Simulation summary

r²SCAN+U gives BaSr$_{2}$CoF$_{8}$ (barium strontium cobalt fluoride) in P2/m, no. 10 a Ba 5p PDOS per atom integrated over occupied states of 5.9, a DOS-weighted average of E − E$_{VBM}$ over occupied Ba 5p states of -9.98 eV, a Co 3d PDOS per atom integrated over occupied states of 7.1, a DOS-weighted average of E − E$_{VBM}$ over occupied Co 3d states of -1.97 eV, a F 2p PDOS per atom integrated over occupied states of 5.8 and a DOS-weighted average of E − E$_{VBM}$ over occupied F 2p states of -2.77 eV.

r²SCAN+rVV10 gives C$_{5}$H$_{4}$O$_{3}$N$_{2}$ in Cmc2$_{1}$, no. 36 a C 2p PDOS per atom integrated over occupied states of 2.3, a DOS-weighted average of E − E$_{VBM}$ over occupied C 2p states of -5.87 eV, a H 1s PDOS per atom integrated over occupied states of 0.6, a DOS-weighted average of E − E$_{VBM}$ over occupied H 1s states of -6.91 eV, an O 2p PDOS per atom integrated over occupied states of 4.6 and a DOS-weighted average of E − E$_{VBM}$ over occupied O 2p states of -2.99 eV.

DFT (r2SCAN) predicts that K$_{2}$Ru(SO$_{4}$)$_{2}$·6H$_{2}$O in P2$_{1}$/c, no. 14 has a S 3p PDOS per atom integrated over occupied states of 1.2, a DOS-weighted average of E − E$_{VBM}$ over occupied S 3p states of -8.72 eV, an O 2p PDOS per atom integrated over occupied states of 4.9 and a DOS-weighted average of E − E$_{VBM}$ over occupied O 2p states of -6.14 eV.

r²SCAN+U gives Cr$_{4}$Cu$_{2}$CaBa$_{4}$F$_{28}$ in C2, no. 5 a F 2p PDOS per atom integrated over occupied states of 5.7 and a DOS-weighted average of E − E$_{VBM}$ over occupied F 2p states of -3.66 eV.

DFT (r2SCAN) predicts that Sr$_{2}$GeS$_{8}$O$_{28}$ in P2$_{1}$/c, no. 14 has an O 2p PDOS per atom integrated over occupied states of 4.8 and a DOS-weighted average of E − E$_{VBM}$ over occupied O 2p states of -3.33 eV.

DFT (r2SCAN) predicts that NbV3C2 in Imma has a Nb 4d PDOS per atom integrated over occupied states of 4.2, a band center ε_4d − E$_{F}$ of occupied Nb states of -3.05 eV, a V 3d PDOS per atom integrated over occupied states of 3.8, a band center ε_3d − E$_{F}$ of occupied V states of -2.33 eV, a C 2p PDOS per atom integrated over occupied states of 3.3 and a band center ε_2p − E$_{F}$ of occupied C states of -4.52 eV.

r²SCAN+U gives Bi$_{3}$CoO$_{7}$ (bismuth cobalt oxide) in Ama2, no. 40 a Bi 6s PDOS per atom integrated over occupied states of 1.6, a DOS-weighted average of E − E$_{VBM}$ over occupied Bi 6s states of -8.84 eV, a Bi 6p PDOS per atom integrated over occupied states of 1.2, a DOS-weighted average of E − E$_{VBM}$ over occupied Bi 6p states of -4.53 eV, a Co 3d PDOS per atom integrated over occupied states of 7.1 and a DOS-weighted average of E − E$_{VBM}$ over occupied Co 3d states of -2.54 eV.

DFT (r2SCAN) predicts that UCsP$_{3}$O$_{11}$ in P2$_{1}$/c, no. 14 has a P 3p PDOS per atom integrated over occupied states of 1.1, a DOS-weighted average of E − E$_{VBM}$ over occupied P 3p states of -5.66 eV, an O 2p PDOS per atom integrated over occupied states of 4.8 and a DOS-weighted average of E − E$_{VBM}$ over occupied O 2p states of -2.73 eV.